Simulation summary

Calculations on Rb3ScNb2O8 in P-3m1 with r²SCAN yield a ΔE(VB1–VB2) of 0.00 eV.
With r²SCAN+rVV10, we obtain for Cs2KScAs2 in Ibam a ΔE(VB1–VB2) of 0.34 eV.
Calculations on K2Mg2PoO6 in C2/m with r²SCAN yield a ΔE(VB1–VB2) of 0.18 eV.
Calculations on C19H14O4 in P-1 with r²SCAN+rVV10 yield a ΔE(VB1–VB2) of 0.00 eV.
With r²SCAN, we obtain for TlPaOS2 in P4/mmm a ΔE(VB1–VB2) of 0.27 eV.
With r²SCAN+rVV10, we obtain for BaLa2PtTe5 in P4/mbm a ΔE(VB1–VB2) of 0.28 eV.
Calculations on CH2N4O in P41212 with r²SCAN+rVV10 yield a ΔE(VB1–VB2) of 0.00 eV.
Calculations on SrSnWO6 in P-31c with r²SCAN yield a ΔE(VB1–VB2) of 0.00 eV.
Calculations on Ho2CF2 in P-3m1 with r²SCAN yield a ΔE(VB1–VB2) of 0.00 eV.
Calculations on ordered In0.5Al0.5S in C2/m with r²SCAN+rVV10 yield a ΔE(VB1–VB2) of 1.03 eV.
With r²SCAN+rVV10, we obtain for Cs3La2DyS6 in C2/m a ΔE(VB1–VB2) of 0.00 eV.
Calculations on C10H11BrO3 in Cc with r²SCAN+rVV10 yield a ΔE(VB1–VB2) of 0.00 eV.
Calculations on Cs2H3AsSeO8 in P-1 with r²SCAN yield a ΔE(VB1–VB2) of 0.00 eV.
With r²SCAN, we obtain for Na2InBS4 in I-4 a ΔE(VB1–VB2) of 0.47 eV.
Calculations on Ca2AcSbO6 in Pc with r²SCAN yield a ΔE(VB1–VB2) of 0.00 eV.
With r²SCAN+rVV10, we obtain for KAuS3 in C2/c a ΔE(VB1–VB2) of 0.28 eV.